Computed values

Li2Ca3Mg4C6P5 (R3m); DFT-r2SCAN; density: 2.22 g/cm3; decomposition energy (negative if stable): 27 meV atom⁻¹; cohesive energy: 4.68 eV atom⁻¹; D(E_F): 0.10 per eV per atom
Hf3Zr2C2 (P3m1); DFT-PBEsol; density: 10.45 g/cm3; decomposition energy (negative if stable): 42 meV atom⁻¹; D(E_F): 0.46 per eV per atom